First-principles data

low-density amorphous structure of InGaZnO₄ at 5.53 grams per cubic centimetre, O atom (bonded to 1 Ga and 2 Zn; 3.14 Å from the defect) at interstitial H (charge +1; as a hydroxyl; nearest metals Zn at 2.5 Å, In at 2.6 Å, Zn at 2.6 Å, Ga at 2.7 Å and Zn at 2.9 Å); DFT (r2SCAN) (remark: not checked against measurements; a learned potential made the glass; the structure isn't a minimum in HSE06; includes a lasting rearrangement of the glass; without the cell's charged background, about 0.2 eV higher per unit of positive charge; with the core hole its sign may differ); initial-state oxygen 1s core-electron binding energy minus its mean value in the film without defects: 0.02 eV; change in the atom's initial-state O 1s binding energy on introducing the defect: 0.20 eV